Task: estimate the mBEEF result for the (010) surface of Sn₃Ge₂Si (space group Cm) (8.6 Å layer with hydrogen surface passivation).
Answer: ionization energy 5.0 eV

Task: estimate the HSE12 result for the (001) surface of BaZnCl4 (space group Pbcn) (3.4 Å film).
Answer: ionization energy 8.5 eV